tetragonal CFeO2Sr (space group P4/mmm) (+1.5% axial strain along [001] at fixed cross-section) was studied in DFT-PBE, where its calculated band gap equals 0.00 eV.